DFT results

Task: estimate the RPBE//rev-vdW-DF2 result for the Al(CH3)2* + TiF4* → Al(CH3)2F* + TiF3* step on the (110) surface of Al3Ti with Al termination (remark: this method puts whole depositions too far uphill).
Answer: reaction energy (each species adsorbed separately) 0.42 eV

Q: What does transition-state theory on ωB97M-V//r²SCAN+rVV10 give for the reaction N-H* + Si(nPr)(OMe)3 → N-Si(nPr)(OMe)2* + MeOH (Si(nPr)(OMe)3 = trimethoxy(propyl)silane) on AlN(0001), with NH2 on three in four of the top Al atoms and NH3 on the rest (1.00 nm² cell, gas at 10 Pa) (remark: r2SCAN+rVV10 missed its lab check on sticking probabilities; a higher saddle may lie on the way; the polar slab has an unscreened field)?
A: The Arrhenius activation energy of the reaction from the adsorbed state (250 °C) is 1.69 eV, the log10 of the rate constant of the reaction from the adsorbed state in s⁻¹ (250 °C) is -6.7, the log10 of the reverse rate constant in s⁻¹ (250 °C) is 5.8 and the log10 of the reaction probability per collision (250 °C) is -17.1.

Task: estimate the r²SCAN+rVV10 result for P42/nmc tetragonal ZrO2, Lu on 6.25% of cation sites, compensating O vacancies on 1.56% of O sites (film constrained in plane to the (111) net of the polar phase, biaxially strained by -2%, own lowest-energy orientation, alloy modeled by one Zr30Lu2O63 SQS).
Answer: density 6.368 g/cm³ and effective polar phonon frequency 242 cm-1

Q: What does r²SCAN+rVV10 give for tricarbonyl(2,3-dimethylbutadiene)ruthenium adsorbed on a full inhibitor layer of butanal (bound by butanal → C4H8O*; 0.9 per nm²) on amorphous Si3N4 with surface densities of 4.3 NH2 and 4.3 NH per nm² (1.16 nm² periodic slab model) (remark: not checked against measurements; one patch of a glass that a learned potential made; the slab has a lower form)?
A: The molecular adsorption energy (negative if bound) is -0.79 eV.

Q: What does HSE06-D3(BJ)//r²SCAN+rVV10 give for the etch step (*O)3Si(OH) + HF(g) → (*O)2SiF(OH) + *OH (HF breaking the Si-O back bond, with a neighbouring group of the surface as the proton's relay) on SiO2(101) (α-cristobalite) with a surface hydroxyl density of 4.9 nm⁻² in the form of single silanols (in-plane supercell area: 1.63 nm2) (remark: not checked against measurements)?
A: The adsorption energy before reaction (negative if bound) is -0.67 eV, the reaction energy (from the separated reactants to the product) is 0.28 eV and the reaction energy (from the separated reactants to the product, at the best site found) is -0.34 eV.

Q: What does r²SCAN give for an O vacancy with added F near the interface of SiO2 on Si0.75Ge0.25(001) strained to Si (1.8 Å into the amorphous SiO2 from interface 1) (remark: one site in one model; not checked against measurements)?
A: The binding energy (positive if bound) relative to interstitial F 5.3 Å into the amorphous SiO2 (Fermi level at mid-gap of Si0.75Ge0.25) is 1.02 eV and the binding energy (positive if bound) relative to interstitial F 5.3 Å into the amorphous SiO2 (Fermi level at the CBM of Si0.75Ge0.25) is 0.78 eV.

Task: estimate the RPBE//rev-vdW-DF2 result for the reaction SiClI2* → SiI2* + Cl* on Si-terminated CoSi2(111) (remark: not checked against measurements).
Answer: reaction energy (each species adsorbed separately) -0.03 eV

Q: What does PBEsol ΔSCF on r²SCAN+rVV10 geometries give for a surface Rh atom (bonded to 9 Rh, and to C and Co of the adsorbate; 0.2 Å above the adsorbate-free surface's top heavy atom; one of 2 alike) beside reacted Co(CO)3(NO) (split into C2CoNO3 (on Rh) and CO (on Rh)) on adsorbate-free Rh(111) (θ = 1.01 nm⁻²) (remark: its lab check passed, but had no case like this; other products may be lower)?
A: The core-level Rh 3d5/2 binding energy (from the Fermi level, calibrated to one measured line) is 307.32 eV and the core-level Rh 3d5/2 binding-energy shift (relative to the substrate's own line) is 0.11 eV.